Calculated properties

reaction Mo((CH3)3CN)2(N(CH3)2)2* → Mo((CH3)3CN)(N(CH3)2)2* + (CH3)3CN* on Mo(110) precovered with 3.4 N(CH3)2 per nm², 1.75 nm² of surface per periodic cell | harmonic transition-state theory on RPBE//rev-vdW-DF2 (remark: may be too fast, as any rise to the separated fragments isn't counted) | log10 of the reactive sticking probability at 300 °C, assuming no blocking by the layer -73.6
the reaction Ru(EtCp)(dmpd)* → Ru(dmpd)* + (EtCp)* on Ru(0001) precovered with 10.1 H per nm², 1.59 nm² cell, dmpd: 2,4-dimethylpentadienyl | harmonic transition-state theory on r2SCAN+rVV10//rev-vdW-DF2 (remark: the same calculation in rev-vdW-DF2 missed its lab check on clean surfaces' barriers; the layer rearranges into a higher form than its reference, and a lower one may exist; the search may have missed a lower arrangement of the layer; any barrier to entering the layer is left out; DFT didn't follow the whole path; the saddle is mainly another motion than the bond's breaking; may be too fast, as any rise to the separated fragments isn't counted) | log10 of the reactive sticking probability at 300 °C, assuming no blocking by the layer -3.7